r2SCAN meta-GGA gives cubic SrVO3 (Pm-3m, No. 221) (+6.75% shear deformation between [110] and [001]) a nearest-neighbor distance averaged over all atoms of 2.067 Å, a smallest first-neighbour distance of strontium of 2.651 Å and a d_max from Sr to its first coordination shell of 2.781 Å.
DFT (PBEsol) gives VSnO4 (I41md) (spins 90° spiral) a nearest-neighbor distance averaged over all atoms of 1.939 Å.
HSE06 hybrid DFT gives Ru2As3P (Pm) (+2.4% biaxial strain in the (001) plane, other dimensions held) a nearest-neighbor distance averaged over all atoms of 2.412 Å, a smallest first-neighbour distance of arsenic of 2.442 Å and a d_max from As to its first coordination shell of 2.544 Å.
r2SCAN meta-GGA gives ZrPt3 (Pm-3m, No. 221) (same cell size and shape as LaPt3) a nearest-neighbor distance averaged over all atoms of 2.980 Å and a mean distance d_avg of the 12 nearest atoms from the Zr site of 2.980 Å.
r2SCAN meta-GGA gives Hf2Ir2Co2InSn (P-4m2) (on the lattice of Hf2Ir2Co2ZnIn) a nearest-neighbor distance averaged over all atoms of 2.712 Å and a mean distance d_avg of the 8 nearest atoms from the Sn site of 2.713 Å.
DFT (PBEsol) predicts that La2PdCuGe2 (P-6m2) (on the lattice of La2NiCuGe2) has a nearest-neighbor distance averaged over all atoms of 2.664 Å and a mean distance d_avg of the 3 nearest atoms from the Pd site of 2.402 Å.
r2SCAN meta-GGA predicts that CsKRhF6 (P3m1, No. 156) (+1.5% shear deformation between [0001] and [1-100]) has a nearest-neighbor distance averaged over all atoms of 2.153 Å, a smallest first-neighbour distance of rhodium of 1.922 Å and a d_max from Rh to its first coordination shell of 1.933 Å.
r2SCAN meta-GGA gives Ba4Sn2Sb5 (P2/m, No. 10) (same cell size and shape as Ba4Sn2Bi5) a nearest-neighbor distance averaged over all atoms of 3.210 Å and a mean first-shell distance ⟨R⟩ for the Sb site of 3.620 Å.
HSE06 hybrid DFT predicts that AgSbS2 (Pnma, No. 62) ((010)-plane biaxial strain: +1%, cell clamped out of plane) has a nearest-neighbor distance averaged over all atoms of 2.498 Å, a smallest first-neighbour distance of silver of 2.578 Å and a d_max from Ag to its first coordination shell of 2.616 Å.
r2SCAN meta-GGA gives Y3Cu4Ge4 (Immm, No. 71) (uniaxial strain ∥ [001]: +3%, transverse dimensions constant) a nearest-neighbor distance averaged over all atoms of 2.635 Å, a smallest first-neighbour distance of copper of 2.490 Å and a d_max from Cu to its first coordination shell of 2.646 Å.
DFT (PBEsol) predicts that MnFeRhGe (F-43m, No. 216) ((111)-plane biaxial strain: -2.4%, cell clamped out of plane) has a nearest-neighbor distance averaged over all atoms of 2.463 Å, a smallest first-neighbour distance of iron of 2.461 Å and a d_max from Fe to its first coordination shell of 2.537 Å.
HSE06 hybrid DFT predicts that Mg2PbZnTe4 (Pm) (on the lattice of Mg2HgZnTe4) has a nearest-neighbor distance averaged over all atoms of 2.709 Å and a mean distance d_avg of the 4 nearest atoms from the Pb site of 3.006 Å.